DFT results

HSE06 hybrid DFT run on Ba3Sr4O7 (space group Immm), Er atom occupying a Sr lattice site (Er_Sr), site 4i at 0 0 0.43 (remark: 4f levels left out) finished: (1+/0) CTL above the VBM = 3.86 eV, (1+/0) CTL below the CBM = 0.00 eV
HSE06 hybrid DFT run on Sr7Hf(BO3)6 (space group R-3), vacancy on the B sublattice (V_B) finished: (1-/3-) CTL above the VBM = 3.35 eV, (1-/3-) CTL below the CBM = 2.78 eV
HSE06 hybrid DFT run on CdZn4Se4S (space group Imm2), Al atom occupying a Zn lattice site (Al_Zn), site 4d at 0 0.4 0.02 finished: (1+/0) CTL above the VBM = 2.28 eV, (1+/0) CTL below the CBM = 0.02 eV
HSE06 hybrid DFT run on Ca2Hf7O16 (space group R-3), vacancy on the Hf sublattice (V_Hf), site 18f at 0.0 0.37 0.89 finished: (1+/0) CTL above the VBM = 1.12 eV, (1+/0) CTL below the CBM = 4.86 eV, (0/1-) CTL above the VBM = 1.60 eV, (0/1-) CTL below the CBM = 4.37 eV, (3-/4-) CTL above the VBM = 2.10 eV, (3-/4-) CTL below the CBM = 3.88 eV
DD-RSH-CAM run on CaTiSiO5 (space group C2/c), Si on Ti's site finished: (1+/0) CTL above the VBM = 2.29 eV, (1+/0) CTL below the CBM = 4.06 eV
HSE06 hybrid DFT run on Y3Au3Sb4 (space group I-43d), Zr atom occupying an Y lattice site (Zr_Y) (remark: further charges may be stable) finished: (1+/0) CTL above the VBM = 0.97 eV, (1+/0) CTL below the CBM = 0.00 eV
r2SCAN with HSE06 band edges run on ScF3 (space group Pm-3m), Hf on Sc's site (remark: further charges may be stable) finished: (1+/0) CTL above the VBM = 7.48 eV, (1+/0) CTL below the CBM = 1.32 eV
HSE06 hybrid DFT run on monoclinic HfO2 (space group P21/c), S on O's site next to interstitial N (remark: S_O–N_i(+6) may not be converged; S_O–N_i(+5) can rearrange into a lower defect; S_O–N_i(+5) may not be converged; S_O–N_i can rearrange into a lower defect; a level of S_O–N_i may be missing) finished: (6+/5+) CTL above the VBM = 0.78 eV, (6+/5+) CTL below the CBM = 4.91 eV